First-principles data

MgO (Fm-3m), vanadium (V, which isn't a vacancy) on Mg's site | DD-RSH-CAM | distance from the V atom to its nearest neighbour, O (charge 0): 2.14 Å | displacement of the V atom from the lattice site (charge 0): 0.00 Å
the gas-phase reaction Mo(NEt2)4 → MoH(NEt2)3 + EtN=CHMe | PBE0-D3(BJ) (remark: not checked against measurements; the saddle lies below the separated products; the products need a change of spin) | activation enthalpy at 298 K (one step): 112.9 kJ/mol | activation entropy at 298 K and 1 bar (one step): -11 J/(mol K)
tetragonal rutile tin dioxide, point defect Auᵢ, in the growth that favours it most, with chemical potentials relative to the elements of 0 eV for Au | r2SCAN with HSE06 band edges (remark: a lower state may be missing; an unsure finite-size correction; not checked against measurements) | formation energy with Fermi level at valence band top (charge +4): 0.10 eV | formation energy with Fermi level at valence band top (charge +3): 0.33 eV
atomic O adsorbed on Ni/Si-terminated NiSi(111) precovered with 10.4 O per nm², 1.16 nm² cell | optB88-vdW//rev-vdW-DF2 (remark: the same calculation in rev-vdW-DF2 missed its lab check on clean surfaces; the surface itself rearranges; the layer rearranges into a lower form than its reference; the layer has a lower arrangement that the search missed; the search may have missed a lower arrangement of the layer; may include a further rebuilding of the surface) | formation energy (against H2O(g) and H2(g)): -1.70 eV | change in adsorption energy from the clean surface (positive if weaker): -0.31 eV
adsorbate-free Ru(0001), Mo atom (bonded to 5 C, and to 4 Ru of the surface) of intact adsorbed Mo(C6H6)2, coverage 0.99 per nm² | PBEsol ΔSCF on r2SCAN+rVV10 geometries (remark: not checked against measurements; partly dissociated, with a bond stretched by over 18%; at best metastable, as a reacted form is lower; less sure for a transition metal in a compound) | core-level Mo 3d5/2 binding-energy shift (relative to Mo bonded to 12 C in gaseous Mo(C6H6)2, after adding the adsorbate-free surface's work function): 0.41 eV
amorphous indium-zinc oxide (5:1 In:Zn), O atom (of a hydroxyl; neighbours In at 2.25 Å (which has 6 O), In at 2.25 Å (6 O), In at 2.45 Å (5 O); H at 0.987 Å; 0.99 Å from the defect) at an O vacancy holding two H (charge +2; as one H on metal and a hydroxyl; the missing O was bonded to 3 In; nearest metals In at 2.1 Å, In at 2.1 Å, In at 2.3 Å, In at 3.4 Å and In at 3.6 Å) | HSE06 on r2SCAN geometries (remark: such values missed their lab check; a learned potential made the glass; includes a lasting rearrangement of the glass) | quadrupole coupling C_Q of ¹⁷O: -5.67 MHz | field-gradient asymmetry η: 0.86
Pt (platinum) (Fm-3m), migration of the C interstitial | r2SCAN (remark: this method missed its lab check on diffusivities; run without spin, though r2SCAN would give the crystal moments) | migration barrier for diffusion in three dimensions (without zero-point energy): 1.16 eV | migration barrier for diffusion in three dimensions (with zero-point energy): 1.12 eV
gas-phase ion-pair formation e⁻ + InMe(nPr) → InMe⁻ + nPr⁺ (rearranged) + e⁻ | r2SCAN-D4//ωB97X-D3(BJ) (remark: not checked against measurements) | thermochemical threshold energy at 0 K: 7.83 eV
TiN(111) fully covered by F atoms sitting where the next N layer would be, reaction Mo(CO)6 → Mo(CO)5* + CO, 0.93 nm² cell | rev-vdW-DF2//r2SCAN+rVV10 (remark: not checked against measurements) | reaction energy (from the separated reactants to the adsorbed products): 0.93 eV | reaction energy (from the separated reactants to the separated products): 1.09 eV | desorption energy of the gaseous product: 0.16 eV
bare, unpassivated amorphous InGaZnO₄, Cl atom (bonded to B) of intact adsorbed BCl3, coverage 0.86 per nm² | r2SCAN ΔSCF on r2SCAN+rVV10 geometries (remark: not checked against measurements; one small patch, and a learned potential made the glass; partly dissociated, with a bond stretched by over 18%; at best metastable, as a reacted form is lower) | core-level Cl 2p3/2 binding-energy shift (relative to Cl bonded to B in gaseous BCl3): -1.62 eV | initial-state part of the Cl 2p3/2 shift (relative to Cl bonded to B in gaseous BCl3): -0.54 eV | final-state (screening) part of the Cl 2p3/2 shift (relative to Cl bonded to B in gaseous BCl3): -1.08 eV
an isolated pair of neutral Co and Ta atoms, lowest electronic state found, classical scattering by the repulsive part of the potential, by centre-of-mass energy | scalar-relativistic MP2 (remark: not checked against measurements; less sure, as one determinant describes the pair poorly; far from CCSD(T), as second order isn't enough) | momentum-transfer cross section (at 100 eV): 3.79 Å² | momentum-transfer cross section (at 300 eV): 2.57 Å²
gaseous WMe⁻, quintet, anion of: methyltungsten | ωB97X-D3(BJ) | zero-point energy: 0.898 eV | lowest harmonic wavenumber: 479 cm-1 | highest harmonic wavenumber: 3012 cm-1
Y₂O₃ in non-crystalline form, reaction Y-O + H2O → Y-OH + H-O of one molecule with one Y-O bond, at one 2.27 Å bond picked for a low product and as typical, with the attacked Y bonded to 7 O, and the leaving O to 4 Y at angles of 93°, 123° and 133° to the bond | r2SCAN on r2SCAN+rVV10 geometries (remark: not checked against measurements; a learned potential made the glass; other bonds change too; the search is unsure in glasses with a metal) | energy of the molecule beside the bond before it reacts (relative to the free gas and the empty glass): 0.63 eV
amorphous InGaZnO_x (In/Ga/Zn molar ratio 10/1/1), O atom (bonded to 4 In at 2.12 to 2.30 Å) (the lower in coupling of 2 such), defect-free, quenched sample 4 | LAK on r2SCAN geometries (remark: such values missed their lab check; a learned potential made the glass) | quadrupole coupling C_Q of ¹⁷O: 1.24 MHz
Si2N2O (Cmc21), F on O's site next to a vacancy of Si, charge -1, spin 1, about C1 symmetry, nucleus: N with 2 Si at 1.64 to 1.65 Å, 3.1 Å from the atom with the most spin | HSE06 | isotropic ¹⁴N hyperfine coupling a: 23.1 MHz | axial ¹⁴N hyperfine coupling b (A∥ = a + 2b): 3.70 MHz | quadrupole coupling eQVzz/h of ¹⁴N: -1.83 MHz | field-gradient asymmetry η: 0.31 | net spin on the atom (in its Voronoi cell): 0.162 electrons | net s spin on the atom (in its PAW sphere): 0.018 electrons
Si₄O₅N₂/Si(001), Si dangling bond (backed by three Si, a centre of the Pb family) with added F near the interface, 0.9 Å into the Si from interface 1 | r2SCAN (remark: one site in one model; shallow levels aren't counted; a lower structure may be missing) | stable charge across the gap of Si: 0.00 e
hexagonal lanthanum oxide, (v_O–v_O) defect complex, charge +1, spin 1/2, on the O site with 6 La at a mean 2.73 Å and the O site with 4 La at a mean 2.39 Å, about Cs symmetry, nucleus: La with 6 O at 2.32 to 2.76 Å, 6.82 Å from the atom with the most spin, mean of 2 alike | r2SCAN on HSE06 geometries | net spin on the atom (in its Voronoi cell): 0.113 electrons
amorphous InGaZnO_x (In/Ga/Zn molar ratio 1/1/2), Ga atom (with a share of the trapped electrons; neighbours O at 1.89, 1.92 and 1.93 Å; nearest metal Ga at 2.47 Å; 1.39 Å from the defect) at an O vacancy (charge 0; the missing O was bonded to 2 Ga and 1 Zn; nearest metals Ga at 1.4 Å, Ga at 1.4 Å, Zn at 2.1 Å, In at 3.1 Å and Zn at 3.2 Å) | HSE06 ΔSCF on r2SCAN geometries (remark: not checked against measurements; a learned potential made the glass) | core-level Ga 2p binding-energy shift (relative to its element's mean in the defect-free film): 0.11 eV
otherwise clean Si(001)-2×1, reaction H* + H* → H2(g) (recombinative desorption) at the two atoms of one dimer (Si-H and C-H), 2.36 nm² cell | rev-vdW-DF2//r2SCAN+rVV10 (remark: not checked against measurements) | reaction energy (to the separated products): 1.97 eV | reaction energy (to the adsorbed products, before desorption): 1.93 eV | desorption energy of the gaseous product: 0.05 eV
PdSi (palladium monosilicide) (Pnma), 0.2 at.% excess Si | RPBE + transition-state theory with r2SCAN vibrations (remark: the same calculation in r2SCAN missed its lab check on diffusion in compounds; a lower path may exist) | Arrhenius activation energy at 300 °C of the net-transport (not tracer) diffusivity of Pd (along a): 2.04 eV | log10 of the net-transport (not tracer) diffusivity of Pd in cm²/s at 100 °C (along a): -29.9 | log10 of the net-transport (not tracer) diffusivity of Pd in cm²/s at 300 °C (along a): -20.7 | log10 of the net-transport (not tracer) diffusivity of Pd in cm²/s at 400 °C (along a): -18.0
GaN(0001) with 0.75 ML OH and 0.25 ML H₂O together capping every top Ga atom, C atom (in C3H9Si; bonded to 3 H and Si; one of 3 alike) of the adsorbed product of the step O-H* + SiMe3(NMe2) → O-SiMe3* + HNMe2, coverage 0.95 per nm² | r2SCAN ΔSCF on r2SCAN+rVV10 geometries (remark: its lab check passed, but had no case like this; the slab has an unscreened polarization field; the surface is metastable, as it has a lower form; the slab's own field lowers the top's lines by roughly 0.2 eV against the substrate's; the product may have lower forms) | core-level C 1s binding energy (from the vacuum level of the adsorbate-free surface, calibrated to one measured line): 288.77 eV
bare (-111) surface of monoclinic HfO₂, F atom (bonded to Hf of the surface; accepting an H bond from O) of reacted HF (split into F (on Hf) and H (on O)), coverage 0.76 per nm² | HSE06 ΔSCF on r2SCAN+rVV10 geometries (remark: its lab check passed, but had no case like this; other products may be lower) | core-level F 1s binding energy (from the vacuum level of the adsorbate-free surface, calibrated to one measured line): 689.09 eV
gas-phase dissociative ionization e⁻ + Co(tBu-dad) → Co + tBu-dad⁺ + 2 e⁻, tBu-dad: 1,4-di-tert-butyl-1,4-diazabutadiene | B2GP-PLYP-D3(BJ)//ωB97X-D3(BJ) (remark: not checked against measurements; a ground state's spin is unsure) | thermochemical threshold energy at 0 K: 10.46 eV
gas-phase dissociative ionization e⁻ + guan → (CH3)2CHNCNCH(CH3)2⁺ + NMe2 + 2 e⁻, parent molecule: the neutral radical of the N,N'-diisopropyl-2-dimethylamidoguanidinato ligand | ωB97M-V//ωB97X-D3(BJ) (remark: not checked against measurements) | thermochemical threshold energy at 0 K: 9.10 eV
(Ca, Hf)-codoped GaN in the rocksalt structure (8.33% and 8.33% of cation sites, respectively), stress-free, one quasi-random Ga40Ca4Hf4N48 cell | r2SCAN+rVV10 | volume per cation site: 20.07 Å³
gas-phase reaction Al(dmap)3 + H2O → Al(OH)(dmap)2 + Hdmap, dmap: 1-dimethylamino-2-propoxo | PBE0-D3(BJ) | magnitude of the transition state's imaginary frequency: 915 cm-1 | O-H distance in the transition state (breaking bond): 1.193 Å | Al-O distance in the transition state (breaking bond): 2.026 Å | O-H distance in the transition state (forming bond): 1.214 Å | Al-O distance in the transition state (forming bond): 1.912 Å
MgF₂(110), ligand transfer F* + Hacac → acac* + HF, which hands acac to a top Mg atom (originally bonded to 5 F), 1.58 nm² cell | RPBE//r2SCAN+rVV10 (remark: not checked against measurements; the product has a lower form) | reaction energy (from the separated reactants to the separated products): 1.25 eV | desorption energy of the gaseous product: 0.21 eV
amorphous indium-zinc oxide (1:2 In:Zn), O atom (bonded to 1 In and 3 Zn; 3.74 Å from the defect) at an O vacancy holding one H (charge +1; as H on metal; the missing O was bonded to 1 In and 2 Zn; nearest metals Zn at 1.9 Å, In at 2.0 Å, Zn at 2.0 Å, In at 3.2 Å and Zn at 3.3 Å) | LAK on r2SCAN geometries (remark: such values missed their lab check; a learned potential made the glass) | quadrupole coupling C_Q of ¹⁷O: -1.47 MHz
Ga (gallium) (Cmcm), r2SCAN structure, axes a < c < b | LAK (remark: the lattice has imaginary phonons at 295 K in one or more functionals) | product ρλ of resistivity and mean free path (constant mean free path, along a): 8.77 ×10⁻¹⁶ Ω m² | product ρλ of resistivity and mean free path (constant mean free path, along b): 8.54 ×10⁻¹⁶ Ω m² | product ρλ of resistivity and mean free path (constant mean free path, along c): 5.64 ×10⁻¹⁶ Ω m² | product ρλ of resistivity and mean free path (constant mean free path, from the conductivity's mean over directions): 7.34 ×10⁻¹⁶ Ω m²
amorphous Si3N4 with 4.3 NH2 and 4.3 NH per nm², reaction N-H* + Hf(MeCp)2Me2 → N-Hf(MeCp)2Me* + CH4 (Hf(MeCp)2Me2 = dimethylbis(methylcyclopentadienyl)hafnium), 2.33 nm² cell, gas at 10 Pa | transition-state theory on optB88-vdW//r2SCAN+rVV10 (remark: not checked against measurements; its edge-sharing tetrahedra may be unusually reactive; one patch of a glass that a learned potential made; the slab has a lower form) | Arrhenius activation energy of desorption of the gaseous product (250 °C): 0.13 eV | log10 of the rate constant of desorption of the gaseous product in s⁻¹ (250 °C): 12.2
gas-phase insertion SiH(N(CH3)2)3 + SiH2 → CH3N(CH3)Si(N(CH3)2)(SiH3)N(CH3)CH3 | transition-state theory with Eckart tunneling on PW6B95-D3(BJ)//ωB97X-D3(BJ) (remark: the same calculation in ωB97M-V missed its lab check on rates; in ωB97M-V at 300 °C it's limited by collisions, so only an upper bound; overstated, as the saddle lies below the reactants; may be far slower at low pressure) | log10 of the rate constant in cm³ molecule⁻¹ s⁻¹ (100 °C, high-pressure limit): -9.4 | log10 of the rate constant in cm³ molecule⁻¹ s⁻¹ (200 °C, high-pressure limit): -9.3 | log10 of the rate constant in cm³ molecule⁻¹ s⁻¹ (300 °C, high-pressure limit): -9.3 | log10 of the rate constant in cm³ molecule⁻¹ s⁻¹ (400 °C, high-pressure limit): -9.2
system of two uncharged Nb atoms in free space, lowest electronic state found, relative to the separate atoms | scalar-relativistic ωB97M-V (remark: not checked against measurements) | interaction energy (0.7 Å apart): 821.8 eV | interaction energy (0.8 Å apart): 502.6 eV | interaction energy (0.9 Å apart): 304.0 eV | interaction energy (1 Å apart): 182.1 eV | interaction energy (1.1 Å apart): 108.7 eV | interaction energy (1.2 Å apart): 64.11 eV